DFT results

r2SCAN gives cubic Laves phase PuPt₂ (remark: doubtful: the average over energy may be far from the value at the Fermi level itself, and can even change the other way) a D(E) averaged from about 0.2 eV below to about 0.2 eV above E_F of 1.645 states/eV per atom.